Simulation summary

With MACE-MPA-0 (machine-learned potential), we obtain for tetragonal PPdSr [I4_1md, No. 109] a Voigt–Reuss–Hill shear modulus of 31.32 GPa, a Young's modulus (Voigt–Reuss–Hill average) of 82.07 GPa, an elastic stiffness coefficient c11 of 106.8 GPa, an elastic stiffness coefficient c12 of 41.05 GPa, an elastic stiffness coefficient c13 of 55.31 GPa and an elastic stiffness coefficient c33 of 144.1 GPa.

With optPBE-vdW, we obtain for tetragonal Al8NiTi2 [P4/mmm, No. 123] a V/N of 15.7 Å³/atom.

Calculations on trigonal BGaInP3 [P3m1, No. 156] ((0001) biaxial strain, ε = +1%) with HSE yield a computed smallest direct gap of 0.844 eV, a strain energy of 2.055 meV atom⁻¹ and an average in-plane stress (tensile positive) of 1.758 GPa.

With MACE-MPA-0 (machine-learned potential), we obtain for orthorhombic O2SnSr [Pmmn, No. 59] a min. optical phonon freq. at Γ (imag. as negative) of 35.55 cm^-1.